Simulation summary

- CsRbN6 (P4/mcc, tetragonal), gap: G0W0: the Bethe-Salpeter equation (on r2SCAN's bands) binding energy of the lowest singlet exciton by the Bethe-Salpeter equation 3.347 eV, height of the first bright exciton above the lowest singlet 2375 meV, height of the lowest singlet exciton above the lowest triplet 1062.0 meV
- TaNaO3 (R3c, rhombohedral): the Bethe-Salpeter equation (on r2SCAN's bands) binding energy of the lowest singlet exciton by the Bethe-Salpeter equation 0.600 eV, height of the lowest singlet exciton above the lowest triplet 65.8 meV